First-principles data

Compound & Space group & Functional & Result \\
\hline
InGaCrF$_{6}$ & #5 & r²SCAN+U and HSE06 & ε$_{∞}$ 2.46; ε$_{ionic}$ 8.01; refractive index (RI) 1.57; birefringence 0.013; normal-incidence reflectivity from ε$_{∞}$ 0.049; high-frequency polarizability α$_{∞}$ 11.7 Å³ per formula unit \\
MgPtTeO6 & P-31c & HSE06 & ε$_{∞}$ 4.28; refractive index (RI) 2.07; birefringence 0.398; normal-incidence reflectivity from ε$_{∞}$ 0.121; high-frequency polarizability α$_{∞}$ 12.7 Å³ per formula unit \\
Ca$_{2}$W$_{3}$O$_{8}$ & #8 & r²SCAN+U & ε$_{∞}$ 5.55; ε$_{ionic}$ 7.64; refractive index (RI) 2.36; birefringence 0.673; normal-incidence reflectivity from ε$_{∞}$ 0.163; high-frequency polarizability α$_{∞}$ 23.6 Å³ per formula unit \\
NaScS2 & R-3m & r²SCAN & ε$_{∞}$ 5.47; ε$_{ionic}$ 8.78; refractive index (RI) 2.34; birefringence 0.405; normal-incidence reflectivity from ε$_{∞}$ 0.161; high-frequency polarizability α$_{∞}$ 11.5 Å³ per formula unit \\